Simulation summary

formula	symmetry	system	method	remark	result
tetragonal TaPd	P4/mmm	-	DFT (LDA)	-	average DOS within approximately ±0.2 eV of the Fermi level 0.758 states/eV per atom; average electron speed at the Fermi level 5.336 10⁵ m/s
Pb2FeBiO6	C2/m	-	DFT (r2SCAN)	not the ground state	shortest nearest-neighbor distance 1.851 Å
HfNb2B4	Immm	neutral B vacancy (3-fold site), 35-atom cell, from the pure elements	DFT (r2SCAN)	-	formation enthalpy 2.8 eV
monoclinic Hg3ZrSe2Cl6	P2_1/c	Ga_Hg defect (site 1 of 2), 8.33% Ga doping	rVV10	-	cell spin magnetic moment 1 μB; largest single-site spin moment (m_max) 0.218 μB
tetragonal BaMgAu2Ga	I-4m2	-	DFT (LDA)	-	average DOS within approximately ±0.4 eV of the Fermi level 0.526 states/eV per atom
orthorhombic SrLaIr2Ge4(010) surface	Amm2	t_film = 6.6 Å	DFT-PBEsol	-	E_vac − EF 3.8 eV
orthorhombic InCu3O2(110) surface	Cmce	t_film = 6.9 Å	vdW-DF-cx	-	electron affinity χ 4.2 eV
triclinic Cu2HfSe2Te	P-1	-	hybrid DFT (HSE06)	-	theoretical max. energy gap near EF 0.873 eV; theoretical E_LUMO − E_HOMO 0.873 eV
tetragonal Ca2AuZn4Si3	P-4m2	neutral V_Si defect (8-fold site), 30 atoms per supercell, pure elements as reference	PET-OMAD-S (machine-learned potential)	-	formation enthalpy 1.4 eV
tetragonal Fe2NiZnN	P4/mmm	-	DFT (r2SCAN)	-	cell length a 3.767 Å; unit-cell parameter c 3.810 Å
Pd2Pt8Ag	C2/m	-	PET-OMat-S (machine-learned potential)	-	elastic Debye temperature θD 216.6 K
monoclinic Ba2ZnO3	C2/c	-	RS-DDH+SOC	-	theoretical max. energy gap near EF 5.151 eV; theoretical E_LUMO − E_HOMO 5.151 eV
tetragonal Ca2IrCuN	P4/mmm	Sb_Ir defect, substitution level 1/6	optB88-vdW	-	average DOS within approximately ±0.4 eV of the Fermi level 0.336 states/eV per atom
orthorhombic SrLaAuSTe2	Cmcm	-	hybrid DFT (HSE06)	-	theoretical max. energy gap near EF 1.455 eV; theoretical E_LUMO − E_HOMO 1.455 eV
tetragonal HfCo4As2(100) surface	P4_2/mnm	t_film = 10.4 Å	HISS	-	magnetic moment per atom 1.0 Bohr magnetons per atom
trigonal CoNiCu6(11-20) surface	P3m1	t_film = 6.2 Å	SevenNet-l3i5 (machine-learned potential)	-	E_surf 1.8 J m-2
Y2Re3NiSi4	P-4m2	-	hybrid DFT (HSE06)	-	theoretical bandgap 0.0 eV
tetragonal CaFeC(101) surface	P4/nmm	t_film = 12.6 Å	optB86b-vdW	-	average DOS within approximately ±0.2 eV of the Fermi level 0.619 states/eV per atom
Ga2AlInSe6	Cm	-	r2SCAN+D3(BJ)	-	GaAlSe3–GaInSe3 mixing energy (Cmc21 endmembers as reference) 5.755 meV per atom
trigonal HfPt3Se5Te3	P3m1	As_Se defect (site 4 of 5), substitution level 1/15	HSE06+D3(BJ)	-	substitution energy E_sub 0.2 eV
YLuO3	R-3	(0001) surface, 9.9 Å film	HISS	-	IP 4.9 eV
Cd6S5Se	Cm	-	DFT (LDA)	-	me* 0.10 mₑ
Mg2MnPd3	P-3m1	(10-10) surface, 3.8 Å film	DFT-PBEsol	not the ground state	E_surf 1.6 J m-2
Mg6InBi5	P-1	(010) surface, 13.1 Å film	DFT-PBEsol	-	E_vac − EF 4.1 eV
double perovskite La2FeCoO6	R-3	-	DFT-PBEsol	-	shear modulus (VRH average) 61.86 GPa; isotropic Young's modulus in the Voigt–Reuss–Hill (VRH) scheme 167.6 GPa; elastic stiffness constant C11 272.5 GPa; elastic stiffness constant C12 165.3 GPa; elastic stiffness constant C13 136.2 GPa; elastic stiffness constant C33 312.4 GPa
tetragonal Zr2InSn	P4/mmm	Pb_In defect, substitution level 1/8	DFT (r2SCAN)	-	average DOS within approximately ±0.4 eV of the Fermi level 0.503 states/eV per atom
tetragonal Nb5Se2	I4/mmm	Sb_Nb defect (8-fold site), substitution level 1/25	rVV10	-	average DOS within approximately ±0.4 eV of the Fermi level 0.769 states/eV per atom
Fe2Al	-	(0001) thin film, around 10 Å thick, {111} surface in the parent cubic setting	optB86b-vdW	-	magnetic moment per atom 1.4 Bohr magnetons per atom
rhombohedral Ca3LaNi8	R3m	neutral V_Ca defect (next to 1 Ca, 3 La and 12 Ni), 36 atoms per supercell	DFT (r2SCAN)	-	average displacement of first-nearest-neighbor atoms away from the defect site -0.058 Å; maximum host-atom displacement Δr_max 0.572 Å
tetragonal AgPd5Cd2	I4/mmm	-	OFR2	-	average DOS within approximately ±0.4 eV of the Fermi level 0.631 states/eV per atom
CsNa2H3	Immm	(100) surface, 8.2 Å film	hybrid DFT (HSE06)	-	electron affinity χ 0.8 eV
Lu2Cu2Co2AsP3	C2	-	DFT-PBEsol	-	average DOS within approximately ±0.4 eV of the Fermi level 0.363 states/eV per atom; LuCuCoP2–LuCuCoAs2 mixing energy (I-4m2 endmembers as reference) 6.388 meV per atom